Calculated properties

The etch step (*Ge)GeH(OH)2 → *GeH + Ge(OH)2(g) (Ge(OH)2 leaving) on Ge(111), with one H on each top Ge atom (1.25 nm² cell) was studied in transition-state theory on HSE06-D3(BJ)//r²SCAN+rVV10 with a ωB97M-V cluster correction (remark: r2SCAN+rVV10 missed its lab check on barriers), where its log10 of the barrier-crossing rate constant in s⁻¹ at 25 °C equals -20.3, its log10 of the barrier-crossing rate constant in s⁻¹ at 250 °C equals -5.8 and its log10 of the barrier-crossing rate constant in s⁻¹ at 600 °C equals 2.0.

The reaction O-Mn(C5H5)* + H2O → O-Mn(OH)* + CpH (co-reactant's ligand exchange; following O-H* + MnCp2 → O-Mn(C5H5)* + CpH; the grafted Mn is bonded to one O and one OH of the surface) on silanol-terminated SiO2(101) in the α-cristobalite structure, αOH = 4.9 OH/nm² (single silanols only) (in-plane supercell area 1.63 nm²) was studied in transition-state theory on r²SCAN+rVV10 (remark: this method missed its lab check on barriers; a lower path may exist; the products lie above the transition state; the reference surface isn't in its lowest form; the reference surface relaxed to a lower form), where its base-10 logarithm of the rate constant (s⁻¹) at 300 °C, with the adsorbed state as the initial state equals 8.5 and its base-10 logarithm of the rate constant (s⁻¹) at 400 °C, with the adsorbed state as the initial state equals 9.1.